Compound, Symmetry, System, Method, Ionization energy [eV]
AsP, -, ultrathin sheet, DFT (r2SCAN), 6.01
CdAs2(001) surface, P4_12_12, slab thickness = 15.4 Å, DFT (r2SCAN), 4.78
BaTiF6, -, "film, in (11-20) orientation,, thickness of about 7 Å, with substitution of the outermost F by Cl", hybrid DFT (HSE06), 8.98
Cd3Hg2S2Te3, R3m, "(11-20) surface, 6.6 Å film", DFT-PBEsol, 5.30
ordered GaP0.5As0.5, -, "film, in (010) orientation,, thickness ≈ 14 Å, indexed as {11-20} in the underlying hexagonal cell, N substituted for the outermost As", hybrid DFT (HSE06), 4.75
monoclinic GeO2(001) surface, -, slab thickness = 7.0 Å, DFT-PBEsol, 7.74
YH2Cl(11-20) surface, P6/mmm, slab thickness = 15.2 Å, DFT (LDA), 4.68
K2PdF4(110) surface, C2/m, slab thickness = 15.0 Å, MS1, 4.49